crystal	space group	theory	result
SrNiO2	P4/mmm	r2SCAN meta-GGA	C33 183.3 GPa; C44 63.09 GPa; highest spin magnetic moment among all atomic sites 0.901 μB
Ru4 Sn1 Zn3	I4/mmm	HSE06 hybrid DFT	C33 283.9 GPa; C44 123.1 GPa; Poisson's ratio (Hill) 0.327; isotropic aggregate VP 5.401 km s⁻¹; polycrystalline transverse sound velocity 2.737 km s⁻¹; Debye characteristic temperature from elastic data 377.8 K
Ag3 Ni2 Sc3	P-62m	r2SCAN meta-GGA	C33 121.4 GPa; C44 39.95 GPa; Poisson's ratio (Hill) 0.333; isotropic aggregate VP 4.654 km s⁻¹; polycrystalline transverse sound velocity 2.332 km s⁻¹; Debye characteristic temperature from elastic data 301.1 K
Ta2PdSb3	P-4m2	DFT (PBEsol)	C33 250.8 GPa; C44 59.56 GPa; Poisson's ratio (Hill) 0.313; isotropic aggregate VP 4.455 km s⁻¹; polycrystalline transverse sound velocity 2.323 km s⁻¹; Debye characteristic temperature from elastic data 285.5 K
tin ditelluride	I4/mcm	DFT-LDA	C33 54.36 GPa; C44 18.57 GPa; Poisson's ratio (Hill) 0.363
H6 Ir1 La1	R-3m	DFT (PBEsol)	C33 118.2 GPa; C44 43.79 GPa; Γ-point frequency of the computational cell's topmost phonon branch 2081 cm⁻¹; Poisson's ratio (Hill) 0.233; isotropic aggregate VP 4.238 km s⁻¹; polycrystalline transverse sound velocity 2.502 km s⁻¹
Ag2 Ni1 Sn1	P4/nmm	BEEF-vdW	C33 85.58 GPa; C44 35.60 GPa; Poisson's ratio (Hill) 0.373; isotropic aggregate VP 3.469 km s⁻¹; polycrystalline transverse sound velocity 1.559 km s⁻¹; Debye characteristic temperature from elastic data 201.0 K
Ag1 Ba2 O4 Sc1	P4/mmm	HSE06 hybrid DFT	C33 185.3 GPa; C44 15.82 GPa; Poisson's ratio (Hill) 0.322; isotropic aggregate VP 4.906 km s⁻¹; polycrystalline transverse sound velocity 2.513 km s⁻¹; Debye characteristic temperature from elastic data 320.3 K
K1 P1 Zn1	P-6m2	optB88-vdW	C33 65.57 GPa; C44 20.79 GPa; Poisson's ratio (Hill) 0.231; isotropic aggregate VP 5.384 km s⁻¹; polycrystalline transverse sound velocity 3.186 km s⁻¹; Debye characteristic temperature from elastic data 362.3 K
La2 O2 Zr1	I4/mmm	DFT (PBEsol)	C33 55.35 GPa; C44 15.93 GPa; Poisson's ratio (Hill) 0.278; isotropic aggregate VP 3.641 km s⁻¹; polycrystalline transverse sound velocity 2.020 km s⁻¹; Debye characteristic temperature from elastic data 231.7 K
magnesium hexafluorostannate	P312	r2SCAN meta-GGA	C33 122.8 GPa; C44 56.22 GPa; Poisson's ratio (Hill) 0.228; isotropic aggregate VP 4.947 km s⁻¹; polycrystalline transverse sound velocity 2.938 km s⁻¹; Debye characteristic temperature from elastic data 418.8 K
HfZrTi2Fe2Ru2	P-4m2	r2SCAN meta-GGA	C33 383.4 GPa; C44 75.78 GPa; Poisson's ratio (Hill) 0.289; isotropic aggregate VP 5.899 km s⁻¹; polycrystalline transverse sound velocity 3.212 km s⁻¹; Debye characteristic temperature from elastic data 432.4 K